Within HSE06 ΔSCF on r²SCAN+rVV10 geometries, a C atom (in C3H6O2; bonded to 2 O and C, and to Si of the surface) of reacted EtCOOH (inserted into a surface Si-Si bond) on dimerized Si(100) (2×1) with a monolayer of Cl, one on each dimer atom (adsorbed at a surface density of 0.85 × 10¹⁴ per cm²) (remark: not checked against measurements; other products may be lower) is found to have a core-level C 1s binding-energy shift (relative to C bonded to 2 O and C in gaseous EtCOOH) of -2.63 eV.
gaseous SiCpCl2 (name: dichloro(cyclopentadienyl)silicon) was studied in CCSD(T)//ωB97X-D3(BJ) (remark: not checked against measurements), where its vertical ionization energy equals 8.41 eV, its adiabatic ionization energy equals 6.50 eV, its vertical electron affinity equals 1.61 eV, its adiabatic electron affinity equals 2.64 eV and its anion vertical detachment energy equals 3.48 eV.
Lu-doped tetragonal (P42/nmc) ZrO2 with Lu on 6.25% of cation sites and compensating vacancies on 1.56% of O sites (epitaxially strained to the (111) plane of the polar phase at +2% biaxial strain, in its own lowest-energy orientation, single Zr30Lu2O63 SQS) was studied in LDA (remark: not checked against measurements), where its theoretical band gap (counting any defect levels) equals 3.85 eV.
Within r²SCAN-D4//ωB97X-D3(BJ), gaseous Co(MeCp)(CO)2 (name: dicarbonyl(methylcyclopentadienyl)cobalt) (remark: the double hybrid and the other functionals disagree) is found to have a vertical ionization energy of 7.43 eV and an adiabatic ionization energy of 7.17 eV.
A Ga atom (neighbours O at 1.83, 1.84, 1.86 and 1.92 Å; nearest metal Zn at 2.95 Å; 2.43 Å from the defect) at interstitial H (charge +1; as a hydroxyl; nearest metals Ga at 2.4 Å, Zn at 2.5 Å, Ga at 2.7 Å, Ga at 2.8 Å and Zn at 2.8 Å) in amorphous Ga-Zn oxide (Ga:Zn = 2:1) was studied in r²SCAN (remark: not checked against measurements; a learned potential made the glass; without the cell's charged background, about 0.2 eV higher per unit of positive charge; with the core hole its sign may differ), where its initial-state Ga 1s binding-energy shift (relative to its element's mean in the defect-free film) equals 0.62 eV and its initial-state Ga 1s binding-energy shift (relative to the same atom without the defect) equals 0.72 eV.
wurtzite Al0.75Sc0.25N with Zr on 6.25% of the cation sites and compensating vacancies on 2.08% of the cation sites ((0001) film at -3% biaxial strain, one quasi-random Al32Sc12Zr3N48 cell) was studied in r²SCAN+rVV10, where its effective coordination number of N equals 3.7 and its mean bond length of N equals 1.919 Å.
an isolated Ru adatom on the bare RuO2(110) surface (non-reacted adsorption configuration) was studied in PBEsol (remark: the same calculation in r2SCAN+rVV10 missed its lab check; the slab's magnetism may be an artefact), where its binding energy against the free atom (positive if bound) equals 4.70 eV.
wurtzite GaN with Zn on 33.3% of the cation sites and Ta on 16.7% of the cation sites (stress-free, one quasi-random Ga24Zn16Ta8N48 cell) was studied in PBEsol (remark: not checked against measurements), where its electromechanical coupling kt² equals 5.8 %.
Ru(dmpd)2 adsorbed on Ru(10-15) (dmpd: 2,4-dimethylpentadienyl) was studied in optB88-vdW//rev-vdW-DF2 (remark: the same calculation in rev-vdW-DF2 missed its lab check on binding energies; some starts fell apart, so it may be short-lived), where its harmonic free energy of adsorption at 10 Pa (200 °C) equals -3.23 eV, its harmonic free energy of adsorption at 10 Pa (300 °C) equals -2.94 eV and its harmonic free energy of adsorption at 10 Pa (400 °C) equals -2.65 eV.
Pd5InAs (P4/mmm, No. 123) (r2SCAN lattice parameters and atomic positions) was studied in PBEsol + Boltzmann transport with a constant relaxation time (remark: the same calculation in r2SCAN missed its lab check on Hall coefficients for a constant mean free path; a component's sign depends on the scattering that is assumed), where its ordinary weak-field Hall coefficient at 295 K (negative if electron-like) (field along a) equals 2.61 ×10⁻¹⁰ m³/C, its ordinary weak-field Hall coefficient at 295 K (negative if electron-like) (field along c) equals 3.89 ×10⁻¹⁰ m³/C and its ordinary weak-field Hall coefficient at 295 K (negative if electron-like) (averaged over directions) equals 3.04 ×10⁻¹⁰ m³/C.
One Cl2 molecule in amorphous SiC:H dielectric whose H atomic fraction is 42% (represented by Si40C44H60) (static structure, most stable location in one simulation box, center-to-nearest-atom distance in undisturbed glass: 2.26 Å, shortest contact: Cl···H 2.22 Å) was studied in r²SCAN+rVV10 (remark: the glass is a bond-switching model; for the intact gas, which may also react with the glass), where its harmonic wavenumber of the guest with the glass held still (highest mode) equals 370 cm-1, its harmonic wavenumber of the guest with the glass held still (2nd highest mode) equals 210 cm-1, its harmonic wavenumber of the guest with the glass held still (3rd highest mode) equals 170 cm-1, its harmonic wavenumber of the guest with the glass held still (4th highest mode) equals 160 cm-1, its harmonic wavenumber of the guest with the glass held still (5th highest mode) equals 140 cm-1 and its harmonic wavenumber of the guest with the glass held still (6th highest mode) equals 100 cm-1.
Within rev-vdW-DF2//r²SCAN+rVV10, the removal of one surface atom as NiCl2(g) on bare NiAl(110) following chlorine adsorption, 8.7 × 10¹⁴ cm⁻² Cl added (lateral cell area of 0.92 nm²) (remark: not checked against measurements; an upper bound) is found to have a removal energy (at the easiest site found, with any ligands taken from the surface) of 4.39 eV.
An Au interstitial in MoSi2 (I4/mmm, No. 139) was studied in RPBE on r²SCAN geometries (remark: not checked against measurements; may not be converged with the cell's size), where its solution energy (against bulk Au) equals 5.63 eV.
Within RPBE, Ge on Ir's site in fcc Ir (Fm-3m) (remark: the same calculation in PBEsol missed its lab check) is found to have a relaxation volume of 0.5 Å³, a slope of the formation energy with tensile biaxial strain in the (111) plane of -17 meV/% and a slope of the formation energy with tensile strain under uniaxial stress along [100] of -5 meV/%.
An O atom (bonded to 2 Si at 1.62 to 1.64 Å with an angle of 117°; 2.5 Å into the amorphous SiO2 from the Si/SiO2 interface at the channel's lower face) in a stack of Al2O3/SiO2/Si(001) was studied in HSE06 ΔSCF (remark: atoms' shifts narrowly missed their lab check; one small model of the interface), where its core-level O 1s binding-energy shift (relative to the mean line inside the amorphous SiO2 on the channel's upper face) equals 0.11 eV.
The reaction Hf(NMe2)4 → HfC8H24N4(H)* (in which the surface's O-H bond parts, with what it took from the surface in brackets; Hf(NMe2)4 = tetrakis(dimethylamido)hafnium) at a full inhibitor layer of 2,2,6,6-tetramethyl-3,5-heptanedione (enol) (bound by Hthd + OH* → C11H19O2* + H2O; 1.7 per nm²) on a-HfO2 (6.7 OH/nm²) (1.19 nm² surface unit cell, gas-phase pressure of 10 Pa) was studied in transition-state theory on r²SCAN+rVV10 (remark: not checked against measurements; one patch of a glass that a learned potential made; with estimated vibrations), where its Arrhenius activation energy of the reaction from the adsorbed state (250 °C) equals 1.53 eV, its log10 of the prefactor of the reaction from the adsorbed state in s⁻¹ (250 °C) equals 10.0, its log10 of the rate constant of the reaction from the adsorbed state in s⁻¹ (250 °C) equals -4.8, its log10 of the reverse rate constant in s⁻¹ (250 °C) equals 2.4 and its log10 of the forward rate per site in s⁻¹, ignoring the reverse reaction (250 °C) equals -14.6.
the formation of Al(N(CH3)2)(Cp)* and N(CH3)2* from Al(N(CH3)2)2(Cp)* on IrAl(110) terminated by both Al and Ir atoms was studied in RPBE//rev-vdW-DF2 (remark: this method puts whole depositions too far uphill), where its reaction energy (each species adsorbed separately) equals -0.09 eV.
Within PBEsol, Ca substituting for In in zincblende InP (net charge -1 e) is found to have a distance from Ca to P (the 4 nearest P) of 2.70 Å and a stretching force constant between Ca and P (the 4 nearest P) of 4.9 eV/Å².
P21/c ZrO2 with 12.5% of the cations replaced by Sc and 12.5% by Nb (fully relaxed, single Zr24Sc4Nb4O64 SQS) was studied in HSE06 on r²SCAN+rVV10 geometries (remark: not checked against measurements), where its theoretical band gap (counting any defect levels) equals 4.35 eV.
Within LAK on r²SCAN geometries, a Ga atom (bonded to 4 O; 3.75 Å from the defect) at an O vacancy (charge +2; the missing O was bonded to 3 In and 1 Ga; nearest metals In at 2.0 Å, In at 2.2 Å, Ga at 2.8 Å, In at 2.8 Å and In at 3.5 Å) in melt-quenched amorphous InGaZnO4 (quench rate 270 K/ps) (remark: such values missed their lab check; a learned potential made the glass; the structure isn't a minimum in HSE06; includes a lasting rearrangement of the glass) is found to have a quadrupole coupling C_Q of ⁷¹Ga of -8.8 MHz.
Within CCSD(T)//ωB97X-D3(BJ), the reaction CFClBrI(g) + e⁻ → CFClBr⁺(g) + I⁻(g) + e⁻ (remark: not checked against measurements) is found to have a thermochemical threshold energy at 0 K of 7.01 eV.
Within PBE0-D3(BJ)//ωB97X-D3(BJ), the gas-phase dissociative ionization e⁻ + GaMe(OH2) → GaMe⁺ + H2O + 2 e⁻ (remark: not checked against measurements) is found to have a thermochemical threshold energy at 0 K of 7.92 eV.
Within r²SCAN+rVV10, the etch step (*N)2SiF2 + HF(g) + NH3(g) → (*N)SiF3 + *NH + NH3(g) (HF breaking the Si-N back bond, with NH3 as the proton's relay; once the site has reacted with 1 HF; the site also has a dative bond to *NH2) on (0001)-oriented β-Si3N4 covered by OH and NH species at respective areal densities of 6.0 and 6.0 per nm² (periodic slab with a lateral area of 1.50 nm²) (remark: this method missed its lab check on barriers; a higher saddle may lie on the way; a lower path may exist; the saddle covers only a later part of the step; the saddle covers only part of the step; the surface is metastable, as it has a lower form) is found to have a reverse barrier (from the adsorbed products) of 1.39 eV.
an O vacancy with added S near the interface of amorphous HfO2 on amorphous In2O3 (2.0 Å into the amorphous HfO2 from interface 1) was studied in HSE06 (remark: one site in one model; a metastable level; this method missed its lab check), where its transition level above valence band of amorphous In2O3 (+1/0) equals 1.75 eV.